Computed values

| formula | space group | system | method | remark | result |
|---|---|---|---|---|---|
| monoclinic HfO$_2$ | - | S$_{O}$–La$_{Hf}$ complex, most stable geometry for each charge state | r²SCAN | not checked against measurements | relaxation volume (charge state +1, electron reservoir at the VBM) 19.3 Å^3; relaxation volume for q = +1, E$_F$ at the CBM 20.2 Å^3; linear strain dependence of the formation energy under in-plane biaxial tension on (001), defect charge +1, Fermi level pinned at the valence band edge -496 meV/%; dE_f/dε (uniaxial stress ∥ [100], tensile ε > 0, q = +1, E$_F$ = E$_{VBM}$) -140 meV/% |
| wurtzite BeO | - | V$_{Be}$–F$_{O}$ complex, most stable geometry for each charge state | HSEsol | not checked against measurements | relaxation volume in charge state 0 2.5 Å^3; slope of the defect formation energy versus biaxial strain in the (001) plane (tensile positive) for charge state 0 -48 meV/%; dE_f/dε for uniaxial stress ∥ [100] (ε > 0 in tension, q = 0, min. over orientations) -35 meV/%; highest slope of formation energy vs. tensile strain among defect orientations, uniaxial stress along [100], charge 0 1 meV/% |
| monoclinic ZrO$_2$ | P2$_1$/c | Ti$_{Zr}$–Ge$_{Zr}$ complex, most stable geometry for each charge state | r²SCAN | not checked against measurements | relaxation volume (charge state -2, electron reservoir at the VBM) 6.4 Å^3; relaxation volume for q = -2, E$_F$ at the CBM 6.1 Å^3; linear strain dependence of the formation energy under in-plane biaxial tension on (001), defect charge -2, Fermi level pinned at the valence band edge -50 meV/%; dE_f/dε (uniaxial stress ∥ [100], tensile ε > 0, q = -2, E$_F$ = E$_{VBM}$) -112 meV/% |
| rock-salt ZrN | - | V$_{Zr}$–Cu$_{Zr}$ complex, at the energy minimum of the migration path | RPBE | not checked against measurements | trace of the relaxation volume tensor -0.6 Å^3 |
| Si | - | interstitial vanadium atom next to substitutional gold, most stable geometry for each charge state | r²SCAN | the spin is unsure | relaxation volume in charge state 0 8.7 Å^3; min. slope of formation energy vs. (001) biaxial tensile strain across orientational variants of the defect, charge 0 -67 meV/%; (dE_f/dε_∥)_max over orientations, (001) biaxial strain, tension positive, q = 0 -67 meV/%; dE_f/dε for uniaxial stress ∥ [110] (ε > 0 in tension, q = 0, min. over orientations) -41 meV/%; highest slope of formation energy vs. tensile strain among defect orientations, uniaxial stress along [110], charge 0 -22 meV/% |
| rutile GeO$_2$ | - | point defect Cd$_{Ge}$, most stable geometry for each charge state | DD-r²SCAN | not checked against measurements | relaxation volume (charge state -2, electron reservoir at the VBM) 15.6 Å^3; relaxation volume for q = -2, E$_F$ at the CBM -1.1 Å^3; linear strain dependence of the formation energy under in-plane biaxial tension on (001), defect charge -2, Fermi level pinned at the valence band edge -311 meV/%; dE_f/dε (uniaxial stress ∥ [100], tensile ε > 0, q = -2, E$_F$ = E$_{VBM}$) -81 meV/% |
| bixbyite In$_2$O$_3$ | - | Zr$_{In}$–Zn$_{In}$ complex, most stable geometry for each charge state | HSEsol | not checked against measurements | relaxation volume (charge state +1, electron reservoir at the VBM) -3.2 Å^3; relaxation volume for q = +1, E$_F$ at the CBM 2.3 Å^3 |
| HfZrO4 | Pc | Ta on Hf's site next to interstitial H, an ordered alloy, in its lowest form at each charge | HSE06 | not checked against measurements | relaxation volume (charge state -1, electron reservoir at the VBM) 1.8 Å^3; relaxation volume for q = -1, E$_F$ at the CBM 0.0 Å^3 |
| α-Al$_2$O$_3$ | - | V$_{Al}$–Mg$_{Al}$ complex, most stable geometry for each charge state | r²SCAN | the pair may not be bound; not checked against measurements | relaxation volume (charge state -2, electron reservoir at the VBM) 9.0 Å^3; relaxation volume for q = -2, E$_F$ at the CBM -6.9 Å^3 |
| wurtzite GaN | P63mc | Cd on Ga's site next to S on N's site, in its lowest form at each charge | DD-r²SCAN | not checked against measurements | relaxation volume (charge state +1, electron reservoir at the VBM) 20.3 Å^3; relaxation volume for q = +1, E$_F$ at the CBM 26.3 Å^3; linear strain dependence of the formation energy under in-plane biaxial tension on (001), defect charge +1, Fermi level pinned at the valence band edge -380 meV/%; minimum ∂E$_{form}$/∂ε over orientations, uniaxial tension along [100] with lateral relaxation, charge state +1, Fermi level at E$_v$ -149 meV/%; max. dE_f/dε over orientations (uniaxial stress ∥ [100], tensile ε > 0, q = +1, E$_F$ = E$_{VBM}$) -98 meV/% |
| GaAs | - | V$_{As}$–Sn$_{Ga}$ complex, most stable geometry for each charge state | DD-r²SCAN | - | relaxation volume (charge state +2, electron reservoir at the VBM) 10.2 Å^3; relaxation volume for q = +2, E$_F$ at the CBM 46.7 Å^3; linear strain dependence of the formation energy under in-plane biaxial tension on (001), defect charge +2, Fermi level pinned at the valence band edge -55 meV/%; minimum ∂E$_{form}$/∂ε over orientations, uniaxial tension along [110] with lateral relaxation, charge state +2, Fermi level at E$_v$ -39 meV/%; max. dE_f/dε over orientations (uniaxial stress ∥ [110], tensile ε > 0, q = +2, E$_F$ = E$_{VBM}$) -15 meV/% |
| 4H-SiC | - | vanadium dopant on a silicon site next to a scandium dopant on a silicon site, most stable geometry for each charge state | HSEsol | not checked against measurements | relaxation volume (charge state -1, electron reservoir at the VBM) 12.9 Å^3; relaxation volume for q = -1, E$_F$ at the CBM 12.6 Å^3; linear strain dependence of the formation energy under in-plane biaxial tension on (001), defect charge -1, Fermi level pinned at the valence band edge -364 meV/%; minimum ∂E$_{form}$/∂ε over orientations, uniaxial tension along [100] with lateral relaxation, charge state -1, Fermi level at E$_v$ -163 meV/%; max. dE_f/dε over orientations (uniaxial stress ∥ [100], tensile ε > 0, q = -1, E$_F$ = E$_{VBM}$) -113 meV/% |
| MgO | - | N$_{O}$–Ga$_{Mg}$ complex, most stable geometry for each charge state | DD-r²SCAN | the pair may not be bound; not checked against measurements | relaxation volume (charge state +2, electron reservoir at the VBM) 5.5 Å^3; relaxation volume for q = +2, E$_F$ at the CBM 26.2 Å^3 |
| InP | - | point defect S$_{P}$, most stable geometry for each charge state | HSE06 | - | relaxation volume (charge state +1, electron reservoir at the VBM) 2.6 Å^3; relaxation volume for q = +1, E$_F$ at the CBM 16.8 Å^3; linear strain dependence of the formation energy under in-plane biaxial tension on (001), defect charge +1, Fermi level pinned at the valence band edge -11 meV/%; dE_f/dε (uniaxial stress ∥ [110], tensile ε > 0, q = +1, E$_F$ = E$_{VBM}$) -5 meV/% |